Computed values

Compound  Space group  System  Theory  Calculated direct gap E_g,dir [eV]
B2 Ba2 Mg1 O6  C2/m  -  HSE06  6.754
H2 S3 Se1 Y2  Pm  uniaxial strain ε = -1.5% along [010]  LDA  1.973
Pt1 Si1 Ti1  F-43m  (110) biaxial strain, ε_∥ = +3%, ε_⊥ = 0  GLLB-SC  2.050
lithium nitride (Li3N)  Pm-3m  uniaxial ε_[001] = +3%, ε_⊥ = 0  HSE06  2.454